DFT results

| formula | symmetry | system | method | result |
|---|---|---|---|---|
| L10 PtCr | - | (201)-oriented surface | DFT-r2SCAN | work function 4.53 eV |
| ZnFe6 | R-3m | (01-12)-oriented surface | DFT-r2SCAN | surface energy 2.33 J/m2 |